First-principles data

With HSE06 ΔSCF on r2SCAN+rVV10 geometries, we obtain for a C atom (bonded to 3 H and C; 0.4 Å above the adsorbate-free surface's top heavy atom) of intact adsorbed SiMe3(NEt2) on SiO2 (amorphous, dried, strained and exposed Si, free OH: 1.4/nm²) (surface coverage 0.69 nm⁻²) (remark: its lab check passed, but had no case like this; one small patch, and a learned potential made the glass; the surface is metastable, as it has a lower form) a C 1s core-level binding energy (CLBE, from the surface's pre-adsorption vacuum level, aligned to one measured peak) of 290.50 eV.